Computed values

[HSE] ordered Mg0.5Zn0.5Se [Pmn21, No. 31]: calculated electronic band gap = 2.98 eV
[HSE] Ca4ZnFe3Si8O24 [P2, No. 3]: calculated electronic band gap = 3.65 eV
[HSE] SrBi2O4 [C2/m, No. 12]: calculated electronic band gap = 3.71 eV
[r²SCAN+U] Sr6Y3Cu8FeO22 [Pmm2, No. 25]: calculated electronic band gap = 0.00 eV
[G0W0 with spin-orbit coupling] ordered CdSe0.5S0.5 [R3m, No. 160]: calculated electronic band gap = 1.79 eV
[an optimally tuned hybrid with spin-orbit coupling] GaPSe2S2 [P222, No. 16]: calculated electronic band gap = 3.57 eV
[optB86b-vdW] Ta3Te2 [I4/mmm, No. 139]: calculated electronic band gap = 0.00 eV
[HSE] BaMg3TiN4 [Cm, No. 8]: calculated electronic band gap = 3.33 eV